- CuPt4Nb5 (P4/mmm, No. 123), neutral Pt-on-Cu antisite (Pt_Cu), relative to the pure elements, supercell of 40 atoms: MS-B86bl (remark: doubtful: it includes the strain energy of another functional's geometry) energy of formation -1.7 eV
- CuAgF3(100) surface (Pnma, No. 62), thickness t = 8.3 Å: hybrid DFT (HSE06) (remark: doubtful) conduction band minimum below the vacuum level 4.7 eV
- Al2Se2Te (I41md, No. 109), As replacing Se (As_Se), 1 in every 16 substituted: PBEsol+SOC total magnetic moment per cell 0.994 μB, largest atomic spin magnetic moment 0.264 μB, maximum absolute m_orb over all atomic sites 0.016 μB
- Rh3MnZr4 (P4/mmm, No. 123), Hf replacing Zr (Hf_Zr) (8-fold site), 1 in every 16 substituted: r2SCAN+SOC density of states N(E) averaged over approximately EF ± 0.4 eV 0.686 states/eV per atom
- MoV3, (100)-cut slab, ~9 Å thick ({100} of the parent cubic lattice), outermost V replaced by Nb: HISS density of states N(E) averaged over approximately EF ± 0.2 eV 0.720 states/eV per atom
- NiScNO (Pmmm, No. 47): DFT (r2SCAN) lattice constant a 3.102 Å, unit cell dimension b 3.104 Å, cell length c 4.241 Å
- Ti2TaC2Si (P-3m1, No. 164), neutral interstitial C (C_i), supercell size: 48 atoms: EV93 density of states N(E) averaged over approximately EF ± 0.4 eV 0.280 states/eV per atom
- AuYSrSe3(010) surface (P21/m, No. 11), thickness t = 6.1 Å: r2SCAN+D3(BJ) calculated VBM–CBM gap 1.3 eV
- Cd2MgS2Te(11-20) surface (P3m1, No. 156), thickness t = 8.5 Å: HISS+SOC calculated lowest direct bandgap 2.582 eV
- LuY3Si4 (Cm, No. 8): mBEEF density of states N(E) averaged over approximately EF ± 0.4 eV 0.538 states/eV per atom
- In5P3S3 (Pm, No. 6), Zn replacing In (Zn_In) (next to 1 P and 3 S), 1 in every 15 substituted: DFT (PBEsol) (remark: doubtful: the moment doesn't fit the electron count, so bands are partly filled on this k-mesh) total magnetic moment per cell 0.667 μB, largest atomic spin magnetic moment 0.238 μB
- FeNa6S4 (P63mc, No. 186), Sb replacing Fe (Sb_Fe), 1 in every 4 substituted: DFT (r2SCAN) total magnetic moment per cell 11 μB, largest atomic spin magnetic moment 3.207 μB
- Ru3TiSc2Si3(010) surface (Amm2, No. 38), thickness t = 11.6 Å: DFT (r2SCAN) avg. NN distance rNN 2.501 Å, extent of the slab's atomic coordinates along the surface normal 10.47 Å, shortest interatomic distance 2.341 Å
- Mo3V13 (Amm2, No. 38): HSEsol density of states N(E) averaged over approximately EF ± 0.4 eV 1.062 states/eV per atom
- InScGe2O7 (C2, No. 5), Ca replacing Sc (Ca_Sc), 1 in every 4 substituted: DFT (PBEsol) total magnetic moment per cell 1 μB, largest atomic spin magnetic moment 0.147 μB
- Co3Rh3WTi (P-4m2, No. 115), neutral Co vacancy (V_Co) (next to 4 Co, 4 Rh and 4 W), supercell size: 32 atoms: DFT (PBEsol) density of states N(E) averaged over approximately EF ± 0.4 eV 0.906 states/eV per atom
- Sr3LaMgIn3 (R3m): vdW-DF-C09 density of states N(E) averaged over approximately EF ± 0.4 eV 0.688 states/eV per atom
- Zn3YN3 (P63/mmc, No. 194), Si replacing N (Si_N) (6-fold site), doped with 16.7% silicon: TM calculated energy gap between occupied and unoccupied states 0.000 eV
- ordered NbAs0.25P0.75 (Pmm2, No. 25), neutral As vacancy (V_As) (site 1 of 2), relative to the pure elements, supercell of 32 atoms: AM05 (remark: doubtful: it includes the strain energy of another functional's geometry) energy of formation 4.0 eV
- Sn3HfS5Se3 (Pm, No. 6): r2SCAN+rVV10+SOC formation energy -0.8 eV/atom
- WSe2, sheet: HISS ionization potential 5.7 eV
- Ca3SbBr3 (Pm-3m, No. 221): DFT (PBEsol) directional harmonic mean hole mass ⟨1/mh*⟩⁻¹ 0.305 m_0, Voigt–Reuss–Hill shear modulus 20.71 GPa, polycrystalline Young's modulus (Hill) 51.38 GPa, C11 79.42 GPa, C12 9.81 GPa, C44 14.42 GPa
- Fe13Co3 (P4/mmm): DFT (LDA) net magnetization 2.3 Bohr magnetons per atom
- Co2AuSe4 (I41/amd), Te substituting for Se, 1 in 16: optB86b-vdW (remark: doubtful: it includes the strain energy of another functional's geometry) energy of substitution 0.3 eV
- ordered GeS0.375Se0.5Te0.125 (Cm, No. 8), Cu replacing Ge (Cu_Ge) (site 5 of 8), 1 in every 24 substituted: DFT (PBEsol) lattice constant a 6.710 Å, unit cell dimension b 3.864 Å, cell length c 26.28 Å, average nearest-neighbor distance at the 3-coordinate dopant site 2.269 Å, change in cell volume per atom -0.777 %
- AlGa5PNAs4 (Cm, No. 8): PET-OMat-S (machine-learned potential) Voigt–Reuss–Hill shear modulus 43.36 GPa, polycrystalline Young's modulus (Hill) 107.8 GPa, ω_max(Γ) of the simulation cell 496.5 cm-1, energy relative to the composition-weighted average of Ga5AlN2As4 and Ga5AlP2As4 in their Cm forms 17.66 meV atom⁻¹, polycrystalline Poisson's ratio ν (Hill average) 0.243, empirical Vickers hardness estimate 6.548 GPa
- 2H-MoSSe, two-dimensional structure, 2 monolayers: r2SCAN+D3(BJ) cleavage energy Ecl 0.5 J m⁻²
- TiTaCo2Al4 (P4mm), Hf substituting for Ta, 1 in 4: vdW-DF-cx density of states N(E) averaged over approximately EF ± 0.4 eV 0.709 states/eV per atom
- Cu6MgO8 (Fm-3m, No. 225): mBEEF density of states N(E) averaged over approximately EF ± 0.4 eV 0.443 states/eV per atom
- Sn2AgAu3 (Cmcm, No. 63): PET-MAD-S 1.6 (machine-learned potential) lowest q = 0 optical phonon frequency ν_opt (minus sign if imaginary) 35.84 cm-1
- CdKRbO2 (I4mm, No. 107): DFT (r2SCAN) CBM effective mass 0.71 m_0
- Ga2HgSe2Te2 (C2, No. 5): hybrid DFT (HSE06) lattice constant a 8.379 Å, unit cell dimension b 11.31 Å, cell length c 5.989 Å, mass density 6.050 g cm⁻³, avg. NN distance rNN 2.532 Å, average distance from Ga to its 4 nearest neighbors 2.533 Å